Calculated properties

MS-PBEl run on Na2CdTiO4 (space group I-4) finished: me* = 0.66 m0